First-principles data

Calculations on O-deficient site (V_O) with added N close to the a-Al₂O₃/a-InGa₃Zn₂O₈ interface (d_int = 1.1 Å (in a-InGa₃Zn₂O₈, from interface #1)) with r²SCAN (remark: one site in one model; a metastable level in HSE06; the glass itself may hold the carrier; includes a wider rearrangement of the stack; an unsure charge correction; its depth differs with its charge; the same calculation in HSE06 missed its lab check) yield a (+4/+3) charge transition level above the VBM of amorphous InGa₃Zn₂O₈ of 0.62 eV. With TASK, we obtain for a complex of a Ga vacancy and added H near the a-HfO₂/a-InGa₃Zn₂O₈ heterointerface (d_int = 3.0 Å (in a-InGa₃Zn₂O₈, from interface #1)) (remark: one site in one model; a metastable level in HSE06; includes a wider rearrangement of the stack; the same calculation in HSE06 missed its lab check) a (0/-1) charge transition level above the VBM of amorphous InGa₃Zn₂O₈ of 1.22 eV.